Computed values

Crystal; Symmetry; Theory; Remark; Result
CsNiAsO4; R-3, rhombohedral; r2SCAN+U; -; m* of holes parallel to the (001) plane 10 m_e
GaZrTe; P4/nmm, tetragonal; r2SCAN meta-GGA; -; "Ga 4s partial density of states at the Fermi level per eV per Ga atom 0.021; Ga 4p partial density of states at the Fermi level per eV per Ga atom 0.36; Zr 4d partial density of states at the Fermi level per eV per Zr atom 0.64; Te 5s partial density of states at the Fermi level per eV per Te atom 0.011; Te 5p partial density of states at the Fermi level per eV per Te atom 0.19"
Cr2NiIr2; C2/m, monoclinic; r2SCAN meta-GGA; -; atomic volume 13.0 Å³ per atom
CaZrRh; P4/nmm, tetragonal; r2SCAN meta-GGA; -; "wavelength of the reflectance dip 570 nm; reflectance at the local minimum of the reflection spectrum 34 %"
Ge(BF4)2; C2/m, monoclinic; r2SCAN+rVV10; elastically unstable; "elastic stiffness constant C44 8.0 GPa; elastic stiffness constant C55 26.2 GPa; elastic stiffness constant C66 6.3 GPa; elastic stiffness constant C15 -7.6 GPa; elastic stiffness constant C25 -14.2 GPa; elastic stiffness constant C35 -5.3 GPa"
Sr5Rh14B10; Fmmm, orthorhombic; r2SCAN meta-GGA; -; "elastic stiffness constant C44 88.7 GPa; elastic stiffness constant C55 89.9 GPa; elastic stiffness constant C66 94.0 GPa"
CsCo2PaO6; Cmcm; HSE06 hybrid DFT; -; computed electronic band gap 3.44 eV
chromium(III) oxychloride; Pmmn, orthorhombic; r2SCAN+U+rVV10; -; "elastic stiffness constant C44 14.1 GPa; elastic stiffness constant C55 16.9 GPa; elastic stiffness constant C66 62.2 GPa"
CsRb3K2As2; P3m1, trigonal; r2SCAN+rVV10; -; enthalpy of formation -0.45 eV atom⁻¹
YPdPt2; P4/mmm, tetragonal; r2SCAN meta-GGA; -; "ε2^inter(0.5 eV) 16; ε2^inter(0.75 eV) 11; ε2^inter(1 eV) 9.9; ε2^inter(1.25 eV) 12; ε2^inter(1.5 eV) 17; ε2^inter(2 eV) 28"
MnZr2N3; Immm, orthorhombic; r2SCAN meta-GGA; -; maximum sphere-projected spin moment 2.07 μ_B
Rb2MgU2Se6; C2/m, monoclinic; r2SCAN+rVV10; -; "first-neighbor distance r(Mg–Se) 2.80 angstrom; first-neighbor distance r(U–Se) 2.83 angstrom; first-neighbor distance r(Rb–Se) 3.42 angstrom"